Computed values

bare RuAl(110), ordered monolayer of the phosphonic acid C11H25O3P (R-PO(OH)2 → RPO3H* + ½ H2, R = undecyl), 3.99 molecules per nm², 1 per cell / optB88-vdW on rev-vdW-DF2 geometries (remark: not checked against measurements; r2SCAN+rVV10's magnetism here may be an artefact; noisy by about 0.05 eV) / work function of the bare surface: 4.91 eV
aqueous conversion of [Ge(H3SiO4)2(OH)3]⁻ (trigonal bipyramidal, singlet, ligand bound by 2 O, protonated at O ×6) to [GeO(H3SiO4)2(OH)]⁻ (tetrahedral, singlet, ligand bound by 2 O, protonated at O ×6), balanced by liquid water; ligand, in any protonation state: silicate / PBE0-D3(BJ)/SMD//B3LYP-D4 with no outer waters (remark: not checked against measurements) / standard Gibbs energy change (ΔG°, 25 °C): 4.5 kJ/mol
a shorted capacitor of polar (Pca21) Hf0.5Zr0.5O2 (001) between Si-ended CoSi2(001) electrodes, 8 cation planes thick, ordered alloy, fluorite-type CoSi2 strained to fit the film, abrupt single-domain model, polarization counted from cubic fluorite, with 1/2 O added for each outermost cation at its top interface, polarized away from the top interface / PBEsol on r2SCAN+rVV10 geometries (remark: not checked against measurements; the electrode is strained by up to 5.1%) / out-of-plane electric field Ez inside the film (negative if antiparallel to P): -4.2 MV/cm
amorphous InGaZnO₄ generated with a cooling rate of 270 K/ps, O atom (neighbours Zn at 1.99 Å (which has 5 O), In at 2.15 Å (6 O), In at 2.18 Å (5 O), Zn at 2.50 Å (5 O)), quenched sample no. 2, free of defects, convolved with a 1 eV broadening function, energies calibrated on the observed peak of ZnO / LAK with a full core hole on r2SCAN geometries (remark: such values missed their lab check; a learned potential made the glass) / O K-edge absorption onset at a cross section of 0.25 Mb: 531.20 eV / centroid energy of the O K-edge absorption spectrum between 528 and 548 eV: 538.03 eV / O K-edge XAS peak position (1st of 4 peaks): 532.8 eV / energy of the 2nd of 4 maxima in the oxygen K-edge X-ray absorption spectrum: 537.4 eV / E_peak (O K-edge absorption, peak 3 of 4): 541.7 eV / O K-edge NEXAFS peak position (4th of 4): 544.6 eV
surface reaction SiH₃N(CH₃)₂_ads → N(CH₃)₂_ads + SiH₃_ads over Mo(111) / harmonic transition-state theory on optB88-vdW//rev-vdW-DF2 (remark: the same calculation in rev-vdW-DF2 missed its lab check on barriers; it probably has a faster way to split; no saddle was found on the path) / base-10 logarithm of the forward reaction rate constant in s⁻¹ at 200 °C: 8.7 / base-10 logarithm of the forward reaction rate constant in s⁻¹ at 300 °C: 9.5 / base-10 logarithm of the forward reaction rate constant in s⁻¹ at 400 °C: 10.0 / log10 of the backward rate constant in site⁻¹ s⁻¹ at 300 °C and unit coverages: -1.6 / reactive sticking coefficient at 300 °C (log10): 0.0
RuTi (No. 221), O interstitial migration, exposed to H₂O and H₂ at 1 bar each, extrapolated from infinite dilution, ignoring compound formation / r2SCAN + harmonic transition-state theory (remark: not checked against measurements) / base-10 logarithm of the permeability in atoms per meter per second at 100 °C: -14.4 / base-10 logarithm of the permeability in atoms per meter per second at 400 °C: 1.3 / base-10 logarithm of the permeability in atoms per meter per second at 800 °C: 8.7
AlClI₂ on Al-terminated Ni₂Al₃(101̄1) / optB88-vdW//rev-vdW-DF2 (remark: the same calculation in rev-vdW-DF2 missed its lab check) / adsorbate binding energy (negative = attractive): -2.94 eV / ΔEf [Al(s), HCl(g), HI(g), H₂(g) reference]: -5.99 eV
Si2N2O, recoiling N atom, sinoite structure, axes c < b < a, bonded to 3 Si, 200-atom cell at 0 K, kicked about 3° off [010], 26° from pointing at a bonded neighbour, on a line that passes 0.6 Å from the N atom 2.8 Å ahead / r2SCAN molecular dynamics (remark: this method missed its lab check in oxides) / minimum recoil energy to leave any persistent lattice defect: 26.0 eV
transition state of the gas-phase oxidative addition MoCp2 + GeH4 → MoH(GeH3)Cp2, singlet PES / ωB97X-D3(BJ) (remark: spin-contaminated) / magnitude of the imaginary wavenumber: 226 1/cm / net charge of the first reactant fragment from Hirshfeld population analysis: 0.01 e / magnitude of the summed atomic spin populations of the first reactant: 0.08
a-WO₃, one He atom / PBE0-D3(BJ) on r2SCAN+rVV10 geometries (remark: not checked against measurements; a learned potential made the glass; its cells are open ones, with large voids; in some cells the top is approximate, as no saddle converged, or counted from a lower form of the glass, or the barrier is only a lower bound for its path, or a lower path may be missing) / median diffusion barrier over 3 cells (highest point on the lowest-barrier path through the glass, relative to the lowest-energy site): 0.02 eV
β-PbF₂(111) slab, ligand transfer F* + SiHCl(CH3)2 → Cl* + SiHF(CH3)2, which hands Cl to a top Pb atom (originally bonded to 7 F), in-plane supercell area: 1.35 nm2 / r2SCAN+rVV10 (remark: may include a rearrangement of the surface; other bonds change too) / zero-point energy correction to the reaction energy, from separated reactants to separated products: 0.02 eV
single tungsten adatom on Ta(110) whose surface layer is a quarter Pt / transition-state theory on PBEsol with r2SCAN+rVV10's prefactor (remark: not checked against measurements; the added element's arrangement is assumed) / surface-diffusion hop rate per path, lowest-barrier direction, 25 °C: 2.3e-16 s⁻¹ / surface-diffusion hop rate per path, lowest-barrier direction, 100 °C: 1.1e-10 s⁻¹ / surface-diffusion hop rate per path, lowest-barrier direction, 250 °C: 0.00033 s⁻¹ / surface-diffusion hop rate per path, lowest-barrier direction, 400 °C: 1.3 s⁻¹